Simulation summary

Q: What does DFT (LDA) give for a 2D slab of ordered PbSe$_{0.5}$Te$_{0.5}$?
A: The ionization energy is 4.5 eV.

Q: What does DFT (PBE) give for a 2D slab of CdCaCl$_{4}$?
A: The ionization energy is 8.1 eV.

Task: estimate the DFT (PBEsol) result for a sheet of GeBi2Te4 (+2% biaxial strain in its plane) (remark: doubtful).
Answer: ionization energy 5.3 eV

Q: What does r2SCAN+rVV10 give for a 2D slab of W$_{3}$S$_{5}$Te (remark: doubtful)?
A: The ionization energy is 5.2 eV.

Q: What does PBE+D3 give for a 2D slab of SbInSe$_{2}$Te (biaxial strain ε$_{∥}$ = +1%)?
A: The ionization energy is 5.3 eV.

Q: What does PBE+D2 give for a 2D slab of MnTiCl$_{6}$ (biaxial strain ε$_{∥}$ = -1.2%)?
A: The ionization energy is 6.2 eV.

Task: estimate the DFT (LDA) result for a sheet of WMoO6 (-1.5% biaxial strain in its plane) (remark: doubtful).
Answer: ionization energy 8.3 eV

Task: estimate the HSE06@PBE result for a sheet of WTe2.
Answer: ionization energy 4.8 eV

Q: What does DFT (r2SCAN) give for a 2D slab of TiSSe (with the lattice vectors of MoSSe)?
A: The ionization energy is 6.1 eV.

Task: estimate the HSE06@PBE result for a 2D slab of InSb$_{3}$S$_{6}$ (remark: doubtful).
Answer: ionization energy 5.8 eV

Q: What does LAK give for a 2D slab of MoSe$_{2}$ (biaxial strain ε$_{∥}$ = -1%)?
A: The ionization energy is 5.5 eV.

Q: What does DFT (PBEsol) give for a sheet of BiInTe3 (remark: doubtful)?
A: The ionization energy is 4.6 eV.

Q: What does DFT (r2SCAN) give for a 2D slab of MoSSe?
A: The ionization energy is 5.8 eV.

Task: estimate the DFT (PBE) result for a 2D slab of MoTe$_{2}$ (biaxial strain ε$_{∥}$ = +0.5%).
Answer: ionization energy 4.9 eV

Q: What does PBE+D3(BJ) give for a 2D slab of InGaSSe?
A: The ionization energy is 5.8 eV.

Task: estimate the DFT (LDA) result for a sheet of GeSe.
Answer: ionization energy 5.0 eV